crystal & space group & functional & result \\
\hline
ordered In$_{1.5}$Ga$_{0.5}$O$_{3}$ & Ia-3, no. 206 & the study of doping limits (r2SCAN, against HSE06's band edges) & VBM-referenced Fermi energy at the hole-doping limit 1.01 eV; n-type pinning energy below the CBM -1.63 eV; doping limit (lesser of n-type and p-type) -1.63 eV \\
AuSiP & R3m, no. 160 & the study of doping limits (r2SCAN, against HSE06's band edges) & VBM-referenced Fermi energy at the hole-doping limit 0.33 eV \\
CuGa5Se8 & C2 & the study of doping limits (r2SCAN, against HSE06's band edges) & VBM-referenced Fermi energy at the hole-doping limit 0.19 eV; n-type pinning energy below the CBM 0.347 eV \\
SmSb₃Se₆ & P2₁/m, No. 11 & the study of doping limits (r2SCAN+rVV10, against HSE06's band edges) & VBM-referenced Fermi energy at the hole-doping limit 0.08 eV; n-type pinning energy below the CBM 0.68 eV \\